Calculated properties

## VMnCoRu [F-43m]
r2SCAN+SOC results
μ_orb of V (spins ∥ a): -0.003 μ_B
μ_orb of Mn (spins ∥ a): 0.013 μ_B
μ_orb of Co (spins ∥ a): 0.044 μ_B
μ_orb of Ru (spins ∥ a): -0.007 μ_B

## tetragonal ytterbium ruthenium iridium germanide YbRuIrGe2 [No. 119]
r2SCAN results
electronic density of states at the Fermi level N(EF): 0.79 per eV per atom

## trigonal Rb3KLi2Bi2 intermetallic [No. 156]
r2SCAN+rVV10 results
conduction-band effective mass: 0.14 m0

## tetragonal francium manganese bromide Fr2MnBr5 [No. 107]
r2SCAN+U+rVV10 results
conduction-band effective mass: 3.00 m0

## MgHgP2O7 [P-1]
r2SCAN results
nearest-neighbour bond length d(P–O): 1.51 Å
nearest-neighbour bond length d(Mg–O): 2.05 Å
nearest-neighbour bond length d(Hg–O): 2.17 Å

## monoclinic Sr2PdGa2 intermetallic [No. 12]
r2SCAN results
atomic volume: 26.2 A^3/atom

## Li5MnI8 [Cmmm]
r2SCAN+U+rVV10 results
nearest-neighbour bond length d(Mn–I): 2.80 Å
nearest-neighbour bond length d(Li–I): 2.90 Å

## cubic LaYRhZn intermetallic [No. 216]
r2SCAN results
B0: 78 GPa